Simulation summary

## bare (0001) surface of α-Al2O3, surface O atom (bonded to 5 Al; 2.1 Å below the adsorbate-free surface's top heavy atom; one of 3 alike) beside the adsorbed product of the step SiMe3Cl → SiMe3* + Cl*, surface coverage 0.73 nm⁻²
r2SCAN ΔSCF on r2SCAN+rVV10 geometries results
remark: its lab check passed, but had no case like this; the product may have lower forms
O 1s BE (vs. E_vac of the adsorbate-free surface, one-point calibration to experiment): 535.86 eV
ΔBE(O 1s) vs. the substrate peak: 0.52 eV
initial-state contribution to the O 1s core-level shift relative to the substrate peak: 0.58 eV
final-state contribution to the O 1s core-level shift relative to the substrate peak: -0.06 eV

## P substituting for Rh at the Σ3 (111)[1-10] symmetric tilt grain boundary in CsCl-type RhAl, one solute atom per 0.61 nm²
PBEsol results
remark: not checked against measurements; the solute relaxes over 1 Å off that site
ΔE_seg for the lowest-energy segregation site, bulk RhAl substitutional reference (negative = attractive): -2.09 eV

## 4H-SiC in No. 186, As–C defect pair (As_Si–C_i), 4H polytype, charge 0, spin 1/2, on the hexagonal site of Si, about Cs symmetry, nucleus: C with 4 Si at 1.85 to 1.89 Å, 3.72 Å from the atom with the most spin, mean of 2 alike
HSE06 results
A(¹³C) principal value (smallest in magnitude): 22.7 MHz
¹³C hyperfine tensor eigenvalue with the second-largest absolute value: 22.8 MHz
largest-magnitude principal value of the ¹³C hyperfine tensor: 29.6 MHz
core-polarization contribution to the ¹³C isotropic hyperfine coupling constant: -1.78 MHz

## substitutional vanadium at the Hf site in free-standing monolayer 1T-HfS2
rev-vdW-DF2 results
remark: such values missed their lab check
charge-state transition level (0/−) referenced to the VBM: 0.71 eV
charge-state transition level (0/−) under the CBM: 0.51 eV
defect level ε(0/-1) with respect to the vacuum level: -5.81 eV
charge-state transition level (−/2−) referenced to the VBM: 1.48 eV
charge-state transition level (−/2−) under the CBM: -0.26 eV
defect level ε(-1/-2) with respect to the vacuum level: -5.04 eV

## atomic F adsorbed on Si-terminated RhSi(011) (MnP structure type, axes b < a < c), simulation cell of 1.58 nm² in the surface plane
rev-vdW-DF2 results
remark: not checked against measurements; the surface itself rearranges; lies above a mixture of thinner and denser layers in rev-vdW-DF2; may be far too high, as forms that rebuild the surface were set aside
integral formation energy per adsorbate at 10.1 nm⁻², referred to gaseous F2: -3.65 eV

## Mo-Mo contact between bcc (001) faces with interfacial O at 15.1 at/nm², bottom-up layer sequence, 0° between close-packed rows
r2SCAN results
remark: an idealized interface; a lower structure may exist
electrons lost per unit area by the O (Bader analysis, negative if gained): -18.0 e/nm²

## wurtzite GaN with 8.33% Mg and 8.33% Ge on the cation sublattice, cell and ions relaxed to zero stress, single Ga40Mg4Ge4N48 SQS cell
HSE06 results
remark: not checked against measurements
square of the thickness-mode electromechanical coupling factor k_t: 1.8 %

## SiH adlayer on the Si-terminated HfSi(210) surface (b < c < a), simulation cell of 1.07 nm² in the surface plane
rev-vdW-DF2 results
surface work function at 14.0 adsorbates/nm²: 4.33 eV
average net Bader charge on each adsorbate at 14.0 nm^-2: -0.22 e
surface work function at 15.0 adsorbates/nm²: 4.20 eV
average net Bader charge on each adsorbate at 15.0 nm^-2: -0.22 e

## C_ad on free-standing ML h-BN
rev-vdW-DF2 results
remark: not checked against measurements
formation energy when neutral (from graphite): 6.64 eV

## monoclinic HfO2, N–Sr defect pair (N_O–Sr_Hf), charge +2, at a 3-fold site of O, C1 symmetry, local vibrational mode: the 2nd highest of 2
r2SCAN results
remark: its lab check passed, but had no case like this
harmonic wavenumber shift Δν for ¹⁵N-for-¹⁴N substitution at the defect's nitrogen atom: -16.6 cm⁻¹

## the gas-phase dissociative electron attachment e⁻ + GaF2I → GaFI + F⁻
PBE0-D3(BJ)//ωB97X-D3(BJ) results
remark: not checked against measurements
thermodynamic threshold energy at 0 K: 1.68 eV

## self-trapped holes (a peroxide at charge +2) in amorphous In-Zn oxide (In:Zn = 1:5), on atoms within a few Å of an O site at the top of the valence band, originally bonded to Zn at 1.89 Å, Zn at 1.91 Å, Zn at 1.93 Å
r2SCAN results
remark: a learned potential made the glass; not checked against measurements, and a related check on crystals missed; one site in one model; the holes would rather be in the valence band
charge-state transition level (2+/0) under the CBM: 1.39 eV
charge-state transition level (2+/0) referenced to the VBM: -0.47 eV

## the gas-phase dissociative ionization e⁻ + CHClBr2 → CClBr2⁺ + H + 2 e⁻
r2SCAN-D4//ωB97X-D3(BJ) results
thermodynamic threshold energy at 0 K: 11.58 eV

## the gas-phase dissociative ionization e⁻ + SeEtCl → SeEt + Cl⁺ + 2 e⁻
PBE0-D3(BJ)//ωB97X-D3(BJ) results
remark: not checked against measurements
thermodynamic threshold energy at 0 K: 15.69 eV

## noncrystalline SiO2 with a surface Si-CH3 concentration of 4.1 per nm², HfCl4 adsorbed, lateral cell area: 1.45 nm²
HSE06-D3(BJ)//r2SCAN+rVV10 results
remark: not checked against measurements; one patch of a glass that a learned potential made; the slab may have a lower form
energy of molecular adsorption, with negative values meaning bound: -1.05 eV

## MoO⁻ formation by electron attachment to gas-phase MoOCl with loss of a neutral chlorine atom
PBE0-D3(BJ)//ωB97X-D3(BJ) results
remark: not checked against measurements; a ground state's spin is unsure
thermodynamic threshold energy at 0 K: 3.74 eV

## amorphous indium gallium zinc oxide with an atomic ratio of In:Ga:Zn = 4:2:3, O atom (bonded to 2 In, 1 Ga and 1 Zn; 3.17 Å from the defect) at an O vacancy (charge 0; the missing O was bonded to 1 In, 1 Ga and 2 Zn; nearest metals Ga at 1.7 Å, Zn at 1.9 Å, Zn at 2.0 Å, In at 2.9 Å and Ga at 3.2 Å)
HSE06 on r2SCAN geometries results
remark: such values missed their lab check; a learned potential made the glass
¹⁷O QCC (C_Q): -4.33 MHz

## transfer of one oxygen atom from adsorbed MoOBr4 to the Mo/N-terminated β-Mo2N(001) surface to leave adsorbed MoBr4
harmonic transition-state theory on optB88-vdW//rev-vdW-DF2 results
remark: the same calculation in rev-vdW-DF2 missed its lab check on barriers; the path may rise further; a much lower path may exist; only an estimate, as no saddle converged; further bonds break past the saddle
log10(k_1/s⁻¹), forward step, T = 200 °C: -2.0
log10(k_1/s⁻¹), forward step, T = 300 °C: 0.6
log10(k_1/s⁻¹), forward step, T = 400 °C: 2.4
log10(k_rev/s⁻¹) at 300 °C, per site at unit coverages: -3.9
log10 of the probability of reaction per surface impingement from the gas at 300 °C: 0.0

## gaseous Ir(iPr-amd)(CO), name: carbonyl(N,N'-diisopropylacetamidinato)iridium
binary-encounter-Bethe (BEB) theory on Hartree-Fock orbitals with an ωB97M-V threshold results
remark: not checked against measurements; Hartree-Fock's electronic state may differ from DFT's
total ionisation cross section σ_ion for 8 eV electrons: 0.263 Å²
total ionisation cross section σ_ion for 10 eV electrons: 1.10 Å²
total ionisation cross section σ_ion for 12 eV electrons: 2.31 Å²
total ionisation cross section σ_ion for 15 eV electrons: 4.99 Å²
total ionisation cross section σ_ion for 20 eV electrons: 11.6 Å²
total ionisation cross section σ_ion for 30 eV electrons: 21.9 Å²

## monoclinic ZrO2 in No. 14, Ge atom occupying a Zr lattice site
DD-RSH-CAM results
lowest stable charge state q: -2 e

## hexagonal La2O3, Si–vacancy defect pair (Si_La–v_O), energetically preferred configuration in each charge state
HSE06 results
remark: not checked against measurements
P_min (q = +3, E_F at VBM), lowest principal value of the elastic dipole tensor P_ij (P > 0 for expansion): -11.1 eV
intermediate principal value of the elastic dipole tensor (positive = expansive) for charge state +3, Fermi level at the VBM: -5.6 eV
largest elastic dipole eigenvalue at charge +3, Fermi energy at the valence-band maximum (positive if the lattice expands): 8.7 eV

## clean W(110) surface, inhibitor layer of butanal (bound by butanal → C4H7O* + ½ H2), 0.7 molecules per nm² in a 1.48 nm² surface cell
r2SCAN+rVV10 results
fractional surface coverage by the molecules' van der Waals spheres: 0.19
D_max of the openings in the layer: 9.1 Å
mean z_top of the molecules above the surface: 4.8 Å

## O interstitial in amorphous In-Zn-O (In:Zn = 1:3), charge -2, as an oxide ion, with O bonded to Zn at 1.97 Å, In at 2.11 Å, In at 2.11 Å, Zn at 2.33 Å
r2SCAN results
remark: a learned potential made the glass
highest harmonic vibrational frequency of the defect atoms (host fixed): 539 cm⁻¹
atoms-in-molecules (AIM) charge on that oxygen atom: -1.27 e

## rutile GeO2 in P42/mnm, Ni on Ge's site, in its lowest form at each charge
HSE06 results
remark: the supercell may bias an open shell's anisotropy; not checked against measurements
E_f(strained) − E_f(unstrained) for q = -1 at E_F = E_VBM, hydrostatic ΔV/V_0 = -1.5%: 55 meV
E_f(strained) − E_f(unstrained) for q = -1 at E_F = E_VBM, hydrostatic ΔV/V_0 = +1.5%: -56 meV
formation enthalpy change of the defect in charge state -1 with -2% equibiaxial strain in the (001) plane, Fermi energy at the valence-band edge: 190 meV
formation enthalpy change of the defect in charge state -1 with +2% equibiaxial strain in the (001) plane, Fermi energy at the valence-band edge: -161 meV
ΔE^f (q = -1, E_F = E_v, σ ∥ [100], ε = -1%): 29 meV
ΔE^f (q = -1, E_F = E_v, σ ∥ [100], ε = +1%): -20 meV